Calculated properties

Compound	Symmetry	Functional	Result
NaScS2	R3m	HSE06	calculated Eg (direct) 3.67 eV
LiTlO2	I41/amd	HSE06	calculated Eg (direct) 2.52 eV
Na4TiO(PO4)2	Aem2	HSE06	calculated Eg (direct) 4.66 eV
NaGaS2	Pna21	r2SCAN	calculated Eg (direct) 3.36 eV
Sb2O3(TeO3)	P2_1	HSE06	calculated Eg (direct) 3.61 eV
Cs2SnBr2Cl2	I4/mmm	HSE06	calculated Eg (direct) 2.00 eV
RbNbO3 (rubidium niobate)	R3m	HSE06	calculated Eg (direct) 4.85 eV
KZnI	P4/nmm	HSE06	calculated Eg (direct) 3.49 eV; D_calc 2.40 g/cc
K2MgZnF6	Fm-3m	r²SCAN+U	calculated Eg (direct) 6.56 eV
Cs2Sr(N3)4	Cmcm	HSE06	calculated Eg (direct) 5.23 eV
rhombohedral calcium uranate	-	HSE06	calculated Eg (direct) 4.16 eV
CsAu3Se2	P-3m1	HSE06	calculated Eg (direct) 2.65 eV